First-principles data

Task: estimate the LDA result for the (11-20) surface of InGaAl3P5 (R3m) (5.9 Å film).
Answer: electron affinity χ 5.03 eV

Q: What does PET-OMat-S (machine-learned potential) give for a neutral Zr-on-Pt antisite defect (next to 6 Te) in ZrPt2S2Te4 (P3m1, no. 156) (36-atom simulation cell, with respect to the elemental phases) (remark: doubtful: it includes the strain energy of another functional's geometry)?
A: The formation enthalpy is -0.53 eV.

Task: estimate the HSE06 result for the (010) surface of HfSnSe2Te2 (C2/m, no. 12) (film thickness 7.7 Å) (remark: doubtful: this k-mesh is coarse for a metal).
Answer: IP 5.54 eV

Task: estimate the PBEsol result for a (0001) film of Pd3Cu (about 9 Å thick).
Answer: D(E) averaged from about 0.2 eV below to about 0.2 eV above EF 1.251 states/eV per atom

Q: What does r2SCAN give for Sn substituting for Sb (next to 1 Ga and 3 In) in In2Ga3PSb4 (Cm) (1 in 12)?
A: The unit-cell parameter a is 7.499 Å, the unit-cell parameter b is 4.368 Å, the c is 18.18 Å, the mean dopant-site bond length (CN = 4) is 2.702 Å and the volumetric strain based on volume per atom is -0.219 %.

Task: estimate the MACE-MPA-0 (machine-learned potential) result for SrLaScSnO6 (R3, no. 146) (remark: doubtful: the cell and its end members may not have kept one structure).
Answer: SrLa2SnO6–SrSc2SnO6 mixing energy (R3 endmembers as reference) -66.46 meV atom⁻¹

Q: What does CAM-B3LYP give for In-site Y in thortveitite-type In2Si2O7 (1 out of 8)?
A: The calculated widest band gap in the vicinity of the Fermi level is 8.209 eV and the calculated energy of the lowest unoccupied state relative to the highest occupied state is 8.209 eV.

Q: What does PBEsol give for La2Pd5Pt3Al6 (Pm, no. 6)?
A: The D(E) averaged from about 0.4 eV below to about 0.4 eV above EF is 0.476 states/eV per atom and the LaPt4Al3–LaPd4Al3 mixing energy (R-3m endmembers as reference) is 30.50 meV atom⁻¹.

Task: estimate the PBEsol result for the neutral O vacancy (site 4 of 4) in VHf2NbO8 (Cmm2, no. 35) (cell size N_atoms = 24).
Answer: D(E) averaged from about 0.4 eV below to about 0.4 eV above EF 0.361 states/eV per atom, spin polarization P close to the Fermi level 89.10 %, net μ_spin per cell 6.001 μB and max. atomic spin moment ms 2.122 μB

Q: What does HSE06 give for Sb-site Bi in TiNiSb (F-43m, no. 216) (1 out of 8)?
A: The D(E) averaged from about 0.4 eV below to about 0.4 eV above EF is 0.636 states/eV per atom.

Task: estimate the PBEsol result for a neutral Zr vacancy in LaZr2Ir2 (I4/mmm) (25-atom cell, from the pure elements).
Answer: formation enthalpy 3.51 eV

Task: estimate the PET-OMat-S (machine-learned potential) result for the neutral Cr vacancy in CuCrS2 (R3m, no. 160) (28-atom simulation cell, with respect to the elemental phases).
Answer: formation enthalpy 2.21 eV